First-principles data

tetragonal ordered InP0.2Sb0.8 [I-4] was studied in r2SCAN meta-GGA, where its lowest optical phonon at the zone centre (negative if imaginary) equals 51.27 cm⁻¹. CaPdSi [P4/nmm] was studied in MACE-MPA-0 (machine-learned potential), where its lowest optical phonon at the zone centre (negative if imaginary) equals 85.77 cm⁻¹. Within r2SCAN meta-GGA, Rh2O3(II)-type indium(III) oxide ((010) biaxial strain, ε = +3%) is found to have a lowest optical phonon at the zone centre (negative if imaginary) of 91.66 cm⁻¹. orthorhombic mercury(II) fluoride [Pnma] (+3% [100] uniaxial strain, lateral dimensions fixed) was studied in DFT (PBEsol), where its lowest optical phonon at the zone centre (negative if imaginary) equals 20.10 cm⁻¹.